DFT results

| formula | system | functional | remark | result |
|---|---|---|---|---|
| the gas-phase reaction VCl3(NHtBu) → VCl3 + NHtBu | - | a collision-limit estimate on PBE0-D3(BJ) | not checked against measurements | log10 k∞ (s⁻¹), upper bound, 200 °C -10.7; log10 k∞ (s⁻¹), upper bound, 300 °C -5.4; log10 k∞ (s⁻¹), upper bound, 400 °C -1.6 |
| surface-bound Al(N(CH₃)₂)2 on IrAl (110), Al/Ir-terminated | - | rev-vdW-DF2 | - | Bader charge on the adsorbate (net) 0.44 e; work function change upon adsorption at one adsorbate per 1.02 nm² -1.29 eV; largest harmonic frequency of the adsorbed species 2986 1/cm |
| Si_Ir defect 3.8 Å below the Ir(100) surface | - | rev-vdW-DF2 | this method missed its lab check on pure metals; the real surface reconstructs, unlike this one | Si_Ir defect formation energy with chemical potentials from solid Si and solid Ir -0.13 eV |
| a-InGaZnO₄ (cooling rate 270 K/ps) | Zn atom (bonded to 4 O; 3.51 Å from the defect) at interstitial H (charge -1; as H on metal; nearest metals Ga at 1.6 Å, Zn at 2.3 Å, Zn at 2.5 Å, In at 3.1 Å and Ga at 3.1 Å) | LAK on r2SCAN geometries | such values missed their lab check; a learned potential made the glass; usually not the lowest form at this charge | ⁶⁷Zn quadrupolar coupling constant C_Q 19.6 MHz |
| amorphous SiO₂ with 4.1 OH/nm² | reaction O-[C3H9Si]* + Hf(MeCp)2Me(OMe) → O-Hf(MeCp)2(OMe)* + [C3H9Si]Me (Hf(MeCp)2Me(OMe) = methoxo(methyl)bis(methylcyclopentadienyl)hafnium) at a full inhibitor layer of (dimethylamino)trimethylsilane (bound by SiMe3(NMe2) + H* → SiC3H9* + C2H7N; 2.8 per nm²), less one molecule per cell,, 1.45 nm² cell, gas at 10 Pa | transition-state theory on optB88-vdW//r2SCAN+rVV10 | not checked against measurements; a spectator ligand has slipped on or left its metal; an unconfirmed saddle; one patch of a glass that a learned potential made; the separated products may be too high; the slab has a lower form; with estimated vibrations | log10 of the site-normalised net rate (s⁻¹) at 150 °C, parallel reactions not considered -18.5; log10 of the site-normalised net rate (s⁻¹) at 250 °C, parallel reactions not considered -15.7; log10 of the site-normalised net rate (s⁻¹) at 350 °C, parallel reactions not considered -13.8 |
| Zr at the coincidence interface of Cu(111) with Ti-terminated TiN(111) | one solute atom per 0.66 nm², matched at 4:3 surface cells, rotated by 30°, TiN strained by -2.4% and -2.4% | r2SCAN | not checked against measurements; an idealized interface, with no sites tried inside the TiN; the conductor would break within itself first | free-surface segregation energy in copper, solute on the Cu fracture surface, referenced to a bulk substitutional site (negative if bound) -0.36 eV |
| surface obtained by adding 8.4 Cl atoms per nm² to bare Cu(110) | recoil ejection of Cl from the surface, kick along the outward normal to the Cl atom, which has 2 Cl-Cu bonds to the surface and is outermost, 0.72 nm² cell at 0 K, one trajectory after a recoil of 4.011 eV | r2SCAN molecular dynamics | - | outward z-displacement of Cl at time 13.13 fs 0.58 Å; outward z-displacement of Cl at time 24.88 fs 1.03 Å; outward z-displacement of Cl at time 42.28 fs 1.56 Å; outward z-displacement of Cl at time 64.49 fs 2.08 Å |
| the reaction C2H2* → CHC* + H* on Al-terminated θ-CuAl2(001) | - | rev-vdW-DF2 | this method missed its lab check | activation energy from the adsorbed reactant 1.57 eV; apparent activation barrier, referenced to the gas-phase reactant -0.65 eV |
| gas-phase dissociation AlH2(OtBu)⁻ → AlH2⁻ + OtBu | - | ωB97M-V//ωB97X-D3(BJ) | not checked against measurements; the ion is at best metastable | E_diss at 0 K 3.94 eV |
| Dy-doped m-HfO₂ (P21/c), 18.8 cat% Dy, with 4.69% compensating O vacancies | stress-free, one quasi-random Hf26Dy6O61 cell | PBEsol | not checked against measurements; the polar phase is strongly distorted | relative energy with respect to the ferroelectric Pca2_1 phase -14.9 meV per formula unit |
| Sc-substituted GaN in the rocksalt structure (Sc cation-site fraction 41.7%) | stress-free, one quasi-random Ga28Sc20N48 cell | HSE06 on r2SCAN+rVV10 geometries | not checked against measurements | valence-band maximum relative to that of the wurtzite phase, aligned at the anions 0.93 eV; conduction band edge position relative to the wurtzite conduction band edge, aligned at the anions 0.12 eV |
| a shorted capacitor of tetragonal (P4mm) PbZr0.5Ti0.5O3 (001) between MoO2-ended SrMoO3(001) electrodes | 17 cation planes thick, ending in PbO, ordered alloy, cubic perovskite SrMoO3 strained to fit the film, abrupt single-domain model | spin-polarized r2SCAN+rVV10 on geometries relaxed without spin | the same calculation in HSE06 missed its lab check; sensitive to spin; carriers spilled into the film in r2SCAN+rVV10, so barriers and fields reflect a pinned band edge, not the interface | n-type Schottky barrier with polarisation pointing away from the interface 0.97 eV; electron SBH at the interface on the head side of the polarization vector -0.44 eV; φBp at the interface where P points from the electrode into the film 1.85 eV; hole injection barrier at the electrode to which the polarization points 3.26 eV |